Computed values

Compound	Space group	Theory	Remark	Heat of formation [eV per atom]
monoclinic Hf2Co7	C2/m, No. 12	MACE-MPA-0 (machine-learned potential)	-	-0.26
trigonal BaNiO2	P3121, No. 152	DFT-PBEsol	-	-1.71
tetragonal BaSr4Mg4	I4/mmm, No. 139	TM	doubtful: it includes the strain energy of another functional's geometry	0.02
TaWSn2S8	P3m1	DFT (LDA)	doubtful: it includes the strain energy of another functional's geometry	-0.60